{"compound": "La2PdCu3Al4", "space_group": "P-4m2", "method": "r2SCAN", "electric field gradient Vzz at La [×10²¹ V/m²]": 4.92, "η of the EFG at La": 0.01, "La NQCC (absolute value) [MHz]": 24.5, "highest La NQR frequency [MHz]": 5.25, "electric field gradient Vzz at Pd [×10²¹ V/m²]": 1.13, "η of the EFG at Pd": 0.00}
{"compound": "RaLa2ZnS5", "space_group": "I4/mcm", "method": "r2SCAN+rVV10", "electric field gradient Vzz at Ra [×10²¹ V/m²]": -9.92, "η of the EFG at Ra": 0.00, "electric field gradient Vzz at La [×10²¹ V/m²]": -4.38, "η of the EFG at La": 0.37, "La NQCC (absolute value) [MHz]": 21.8, "highest La NQR frequency [MHz]": 4.61}
{"compound": "1T-CoSe2", "method": "r2SCAN+rVV10", "electric field gradient Vzz at Co [×10²¹ V/m²]": 1.59, "η of the EFG at Co": 0.00, "Co NQCC (absolute value) [MHz]": 16.2, "highest Co NQR frequency [MHz]": 3.46, "electric field gradient Vzz at Se [×10²¹ V/m²]": -0.27, "η of the EFG at Se": 0.00}
{"compound": "VO2F", "space_group": "Pnma", "method": "r2SCAN+rVV10", "electric field gradient Vzz at V [×10²¹ V/m²]": -1.28, "η of the EFG at V": 0.55, "V NQCC (absolute value) [MHz]": 1.61, "highest V NQR frequency [MHz]": 0.334, "electric field gradient Vzz at F [×10²¹ V/m²]": -7.09, "η of the EFG at F": 0.85}
{"compound": "CaAl2GeO6", "space_group": "R-3", "method": "r2SCAN", "electric field gradient Vzz at Ca [×10²¹ V/m²]": -4.81, "η of the EFG at Ca": 0.00, "Ca NQCC (absolute value) [MHz]": 4.74, "highest Ca NQR frequency [MHz]": 1.02, "electric field gradient Vzz at Al [×10²¹ V/m²]": 1.27, "η of the EFG at Al": 0.00}
{"compound": "Zr6MnS2", "space_group": "P-62m", "method": "r2SCAN", "electric field gradient Vzz at Mn [×10²¹ V/m²]": 0.67, "η of the EFG at Mn": 0.78, "Mn NQCC (absolute value) [MHz]": 5.31, "highest Mn NQR frequency [MHz]": 1.46, "electric field gradient Vzz at S [×10²¹ V/m²]": -1.53, "η of the EFG at S": 0.09}
{"compound": "Mg2Ag7Sn2Sb", "space_group": "Cmmm", "method": "r2SCAN", "electric field gradient Vzz at Mg [×10²¹ V/m²]": 0.88, "η of the EFG at Mg": 0.35, "Mg NQCC (absolute value) [MHz]": 4.22, "highest Mg NQR frequency [MHz]": 1.24, "electric field gradient Vzz at Sn [×10²¹ V/m²]": 5.83, "η of the EFG at Sn": 0.75}
{"compound": "Mg30NiMnO32", "space_group": "P4/mmm", "method": "r2SCAN+U", "electric field gradient Vzz at Ni [×10²¹ V/m²]": 0.44, "η of the EFG at Ni": 0.00, "Ni NQCC (absolute value) [MHz]": 1.72, "highest Ni NQR frequency [MHz]": 0.858, "electric field gradient Vzz at Mn [×10²¹ V/m²]": -0.051, "η of the EFG at Mn": 0.00}
{"compound": "MgZnCoF6", "space_group": "P-31c", "method": "r2SCAN+U", "electric field gradient Vzz at Mg [×10²¹ V/m²]": 0.186, "η of the EFG at Mg": 0.00, "Mg NQCC (absolute value) [MHz]": 0.895, "highest Mg NQR frequency [MHz]": 0.268, "electric field gradient Vzz at Zn [×10²¹ V/m²]": 1.21, "η of the EFG at Zn": 0.00}
{"compound": "CrRhTaO6", "space_group": "P42nm", "method": "r2SCAN+U", "electric field gradient Vzz at Ta [×10²¹ V/m²]": 9.80, "η of the EFG at Ta": 0.95, "Ta NQCC (absolute value) [MHz]": 751, "highest Ta NQR frequency [MHz]": 145}
{"compound": "Nb5Cr4Fe", "space_group": "P4/mmm", "method": "r2SCAN", "electric field gradient Vzz at Fe [×10²¹ V/m²]": -2.03, "η of the EFG at Fe": 0.00}
{"compound": "Eu3AsSe2", "space_group": "Immm", "method": "r2SCAN+rVV10", "electric field gradient Vzz at As [×10²¹ V/m²]": 1.06, "η of the EFG at As": 0.96, "As NQCC (absolute value) [MHz]": 7.97, "highest As NQR frequency [MHz]": 4.55, "electric field gradient Vzz at Se [×10²¹ V/m²]": -0.78, "η of the EFG at Se": 0.45}
{"compound": "C11H11CdN3O8", "space_group": "P-1", "method": "r2SCAN+rVV10", "electric field gradient Vzz at Cd [×10²¹ V/m²]": -10.1, "η of the EFG at Cd": 0.52}
{"compound": "Co2FeF6", "space_group": "P42/mnm", "method": "r2SCAN+U", "electric field gradient Vzz at Co [×10²¹ V/m²]": -9.65, "η of the EFG at Co": 0.08, "Co NQCC (absolute value) [MHz]": 98.0, "highest Co NQR frequency [MHz]": 21.0, "electric field gradient Vzz at Fe [×10²¹ V/m²]": 18.1, "η of the EFG at Fe": 0.25}
{"compound": "Pt2CrSe6", "space_group": "C2/m", "method": "r2SCAN+rVV10", "electric field gradient Vzz at Cr [×10²¹ V/m²]": 1.02, "η of the EFG at Cr": 0.98, "Cr NQCC (absolute value) [MHz]": 3.71, "highest Cr NQR frequency [MHz]": 2.13}
{"compound": "Sr3LaIr8", "space_group": "R3m", "method": "r2SCAN", "electric field gradient Vzz at La [×10²¹ V/m²]": 0.37, "η of the EFG at La": 0.00, "La NQCC (absolute value) [MHz]": 1.85, "highest La NQR frequency [MHz]": 0.397}
{"compound": "Ba2Zn3Ga", "space_group": "Fmmm", "method": "r2SCAN", "electric field gradient Vzz at Ga [×10²¹ V/m²]": 1.37, "η of the EFG at Ga": 0.85, "Ga NQCC (absolute value) [MHz]": 5.65, "highest Ga NQR frequency [MHz]": 3.15}
{"compound": "CaMnCuC", "space_group": "P4/nmm", "method": "r2SCAN", "electric field gradient Vzz at Ca [×10²¹ V/m²]": -4.11, "η of the EFG at Ca": 0.00, "Ca NQCC (absolute value) [MHz]": 4.05, "highest Ca NQR frequency [MHz]": 0.869, "electric field gradient Vzz at Mn [×10²¹ V/m²]": 5.94, "η of the EFG at Mn": 0.00}
{"compound": "Hf6CO", "space_group": "P-31c", "method": "r2SCAN", "electric field gradient Vzz at Hf [×10²¹ V/m²]": -20.5, "η of the EFG at Hf": 0.36, "Hf NQCC (absolute value) [MHz]": 1666, "highest Hf NQR frequency [MHz]": 352, "electric field gradient Vzz at C [×10²¹ V/m²]": -0.32, "η of the EFG at C": 0.00}
{"compound": "RbNpTiO5", "space_group": "C2/c", "method": "r2SCAN+U", "electric field gradient Vzz at Rb [×10²¹ V/m²]": 6.15, "η of the EFG at Rb": 0.55, "Rb NQCC (absolute value) [MHz]": 19.8, "highest Rb NQR frequency [MHz]": 10.4, "electric field gradient Vzz at Ti [×10²¹ V/m²]": 1.80, "η of the EFG at Ti": 0.52}
{"compound": "LaMnSbO", "space_group": "P4/nmm", "method": "r2SCAN", "electric field gradient Vzz at La [×10²¹ V/m²]": 11.5, "η of the EFG at La": 0.00, "La NQCC (absolute value) [MHz]": 57.1, "highest La NQR frequency [MHz]": 12.2, "electric field gradient Vzz at Mn [×10²¹ V/m²]": 1.09, "η of the EFG at Mn": 0.00}
{"compound": "Cs2RbCd2Cl7", "space_group": "I4/mmm", "method": "r2SCAN+rVV10", "electric field gradient Vzz at Cs [×10²¹ V/m²]": -1.58, "η of the EFG at Cs": 0.00, "Cs NQCC (absolute value) [MHz]": 0.131, "highest Cs NQR frequency [MHz]": 0.028, "electric field gradient Vzz at Rb [×10²¹ V/m²]": 0.49, "η of the EFG at Rb": 0.00}
{"compound": "TaNbCr4", "space_group": "F-43m", "method": "r2SCAN", "electric field gradient Vzz at Ta [×10²¹ V/m²]": 0.00, "electric field gradient Vzz at Nb [×10²¹ V/m²]": 0.00, "electric field gradient Vzz at Cr [×10²¹ V/m²]": -1.71, "η of the EFG at Cr": 0.00, "Cr NQCC (absolute value) [MHz]": 6.19, "highest Cr NQR frequency [MHz]": 3.09}
{"compound": "Ca3Mg3InGa2", "space_group": "P-62m", "method": "r2SCAN", "electric field gradient Vzz at Ca [×10²¹ V/m²]": -1.13, "η of the EFG at Ca": 0.99, "Ca NQCC (absolute value) [MHz]": 1.12, "highest Ca NQR frequency [MHz]": 0.214, "electric field gradient Vzz at Mg [×10²¹ V/m²]": 0.65, "η of the EFG at Mg": 0.25}